{"formula": "cleavage of the Si–Si bond in the Si cluster model SiF₃-Si(OH)₃ by HF in water", "case": "1 M etchant, 3 more waters treated explicitly, associative channel", "xc": "PBE0-D3(BJ)/SMD//B3LYP-D4", "remark": "this method missed its lab check; in ωB97M-V/SMD it lies below a neighboring minimum, so is no barrier from that side", "Gibbs free energy of TS3 (H transfer) relative to the separated reactants at 25 °C [kJ mol⁻¹]": 70.6}
{"formula": "niobium diboride", "sg": "P6/mmm", "case": "point defect Ca(Nb)", "xc": "r2SCAN meta-GGA", "Bader charge on Ca [e]": 1.15, "local magnetic moment on Ca [Bohr magnetons]": 0, "relaxation volume ΔV_rel [Å³]": 4.3, "shortest calcium-boron distance [angstrom]": 2.47, "shortest calcium-niobium distance [angstrom]": 3.12}
{"formula": "SiH3SiH2 adsorbed on Ru/Si-terminated CsCl-type RuSi(110) precovered with 3.1 PF3 per nm²", "case": "0.97 nm² cell", "xc": "rev-vdW-DF2", "remark": "this method missed its lab check on clean surfaces; an adsorbate has partly split; a bond is so stretched that an adsorbate may be little more than its pieces; an adsorbed state may be short-lived", "change in adsorption energy relative to the clean surface (positive = weaker binding) [eV]": 0.38}
{"formula": "monoclinic HfO2", "sg": "P21/c", "case": "In on Hf's site next to Si on Hf's site, in its lowest form at each charge", "xc": "r2SCAN meta-GGA", "remark": "not checked against measurements", "V_rel (q = -1, EF = VBM) [Å³]": 4.9, "relaxation volume ΔV_rel of the -1 charge state, Fermi energy at the conduction band edge [Å³]": 4.1, "∂E^f/∂ε_biax, (001) plane, tensile ε > 0, q = -1, EF = VBM [meV/%]": 15, "first derivative of the defect formation energy with respect to tensile strain, [100] uniaxial stress, q = -1, Fermi level pinned at the top of the valence band [meV/%]": -109}
{"formula": "hydroxylated rutile SnO₂(110) with terminal OH groups at 4.7 per nm² and bridging OH groups at 4.7 per nm²", "case": "surface Sn atom (bonded to 5 O, and to O of the adsorbate; 1.9 Å below the adsorbate-free surface's top heavy atom) beside the adsorbed product of the step OH* + AcOH → OAc* + H2O, adsorbed at an areal density of 0.78/nm²", "xc": "r2SCAN ΔSCF on r2SCAN+rVV10 geometries", "remark": "its lab check passed, but had no case like this; the product may have lower forms", "ΔBE(Sn 3d5/2) vs. the substrate peak [eV]": 0.24, "initial-state part of BE(Sn 3d5/2) − BE(substrate Sn 3d5/2) [eV]": 0.11, "final-state (screening) contribution to the Sn 3d5/2 binding energy shift from the substrate line [eV]": 0.13}
{"formula": "carbon", "sg": "Fd3̄m", "case": "Al(C)-Be(C) pair, charge 0, spin 1/2, about Cs symmetry, nucleus: Be with 6 C at 1.63 to 1.89 Å and 1 Al at 1.94 Å, part of the defect, 3.4 Å from the atom with the most spin", "xc": "DD-PBE0 on HSE06 geometries", "A_iso(⁹Be) [MHz]": 0.66, "⁹Be dipolar HFC constant A_dip (A∥ = A_iso + 2A_dip) [MHz]": -0.33, "quadrupole interaction constant eQV_zz/h for ⁹Be [MHz]": 1.54, "spin density integrated over the atom's Voronoi cell [electrons]": 0.009}
{"formula": "Pd at the Rh(111)/β-Si₃N₄(0001) coincidence interface", "case": "most stable site, solute coverage 1 atom per 1.56 nm², 25:3 coincidence cell, 30° rotation, Si₃N₄ strained 2% and 2%", "xc": "r2SCAN meta-GGA", "remark": "an idealized interface, with no sites tried inside the Si3N4", "distance between the palladium solute and its closest rhodium neighbor [angstrom]": 2.64, "distance between the palladium solute and its closest silicon neighbor [angstrom]": 2.81, "distance between the palladium solute and its closest nitrogen neighbor [angstrom]": 2.95, "Bader partial charge of the Pd impurity atom [e]": -0.05, "atomic magnetic moment of the Pd solute, Hirshfeld partitioning [Bohr magnetons]": 0.00, "Voronoi atomic volume of segregated Pd [Å³]": 15.5}
{"formula": "amorphous Ga-Zn oxide (Ga:Zn = 1:1)", "case": "Ga atom (bonded to 4 O; 1.63 Å from the defect) at an O vacancy (charge +2; the missing O was bonded to 2 Ga and 1 Zn; nearest metals Ga at 1.6 Å, Ga at 2.0 Å, Zn at 2.0 Å, Zn at 3.0 Å and Zn at 3.4 Å)", "xc": "r2SCAN meta-GGA", "remark": "not checked against measurements; a learned potential made the glass; includes a lasting rearrangement of the glass; without the cell's charged background, about 0.2 eV higher per unit of positive charge; with the core hole its sign may differ", "ΔEB(Ga 1s, initial state) with respect to the pristine-film Ga average [eV]": -0.14, "initial-state chemical shift of the Ga 1s XPS binding energy from the same atom's defect-free value [eV]": -0.33}